Simulation summary

## 4H-SiC, hydrogen–boron defect pair (H_i–B_C), 4H polytype, charge -1, spin 1/2, on the quasi-cubic site of C, about Cs symmetry, nucleus: C with 4 Si at 1.87 to 1.88 Å, 3.45 Å from the atom with the most spin
PBEsol on HSE06 geometries results
remark: this charge is never the stable one
isotropic ¹³C hyperfine coupling constant: 43.1 MHz
anisotropic ¹³C HFC A_aniso (A∥ = A_iso + 2A_aniso): 1.27 MHz
spin density integrated over the atom's Voronoi cell: 0.020 electrons